Simulation summary

Within r2SCANh, monoclinic Ca₂DyTaO₆ in P2₁/c (remark: without LO-TO splitting) is found to have a top optical phonon of 804 cm⁻¹.
Within Boltzmann equation in r2SCAN, monoclinic Al₂Se₃ in Cc is found to have a share of the lattice thermal conductivity that is tunnelling between modes at 300 K by the Boltzmann equation in r2SCAN of 1.58 %, a ratio of the best direction's lattice thermal conductivity to the worst's at 300 K by the Boltzmann equation in r2SCAN of 1.66, a lattice thermal conductivity in its worst direction at 300 K by the Boltzmann equation in r2SCAN of 4.23 W/(m K), a mean width of the phonons, as a share of their frequency, at 300 K by the Boltzmann equation in r2SCAN of 0.95 % and a mean lattice thermal conductivity at 300 K by the Boltzmann equation in r2SCAN of 5.25 W/(m K).
Mg2NiTa2O8 in C2/c was studied in Boltzmann equation in the hybrid HSE06 (remark: without scattering by spins), where its ratio of the best direction's lattice thermal conductivity to the worst's at 300 K by the Boltzmann equation in HSE06 equals 1.43, its lattice thermal conductivity in its worst direction at 300 K by the Boltzmann equation in HSE06 equals 4.15 W/(m K) and its mean lattice thermal conductivity in HSE06 at 300 K equals 4.85 W/(m K).
orthorhombic LaAu in Cmcm was studied in r2SCAN, where its bulk modulus equals 70 GPa.
Within r2SCAN, orthorhombic CaRhSn₂ (041) in Cmcm is found to have a surface energy of 0.82 J/m².
Within r2SCAN, tetragonal SrAg₂Bi₂ in P4/nmm is found to have a root-mean-square Fermi velocity of 8.61 10⁵ m/s, a plasma frequency along a of 4.97 eV, a plasma frequency along b of 4.97 eV and a plasma frequency along c of 1.56 eV.
Within r2SCAN, from the optical spectrum, orthorhombic Ti₃MoGa₂ in Cmmm is found to have a plasma energy of the free electrons of 2.29 eV.
Within r2SCAN, Cu2HgSnTeS3 in Cm is found to have a bulk modulus of 63 GPa.
tetragonal ZrAl₃ was studied in isotropic Eliashberg theory in r2SCAN, where its superconducting temperature by isotropic Eliashberg theory equals 0.0 K.
Within r2SCAN, orthorhombic NdCrB₄ in Pbam (spin-unpolarized) is found to have a volume of 10.4 Å³ per atom.
Experimentally, MgSiO3 (R-3) has a density of 3.8 g/cm³ (ilmenite, 298 K). Within r2SCAN, akimotoite (MgSiO3) in R-3 is found to have a density of 3.80 g/cm³, an energy above competing phases of 109 meV/atom and a cohesive energy of 5.94 eV/atom.
Experimentally, BiB3O6 (C2) has a refractive index of 1.7854 (single crystal, middle principal value). Within an independent-particle absorption spectrum (r2SCAN, shifted to HSE06's gap), alpha-BiB₃O₆ in C2 is found to have a calculated height of the onset of absorption above the band gap of 0.38 eV, a birefringence at 589 nm of 0.119 and a refractive index at 589 nm of 1.80.